Calculated properties

Within one-shot HSE06 on r2SCAN+rVV10 orbitals and geometries, a freestanding (011)-oriented antipolar Pbca ZrO2 thin film with a thickness of 8 cation layers (indexed on a 10.1 × 5.3 × 5.1 Å cell, with 6 H2O taken up on each face per 74 Å² cell) (remark: not checked against measurements; some molecules are loosely bound and turn easily; sensitive to the arrangement of H; the k-mesh can miss a band edge) is found to have a mean electron affinity χ of the two faces, referenced to the bulk conduction band minimum of 1.45 eV.